Within HSE06, Sr$_{2}$H$_{2}$Po [#139] is found to have a computed minimum direct band gap of 2.29 eV, a computed electronic band gap E$_{g}$ with SOC included of 1.43 eV and a computed direct band gap with SOC of 1.57 eV.
the Zr-Be compound ZrBe$_{5}$ [#191] was studied in r²SCAN, where its per-atom electron population of the occupied Zr(4d) states equals 2.9 and its occupied Zr 4d band center relative to the Fermi level equals -1.98 eV.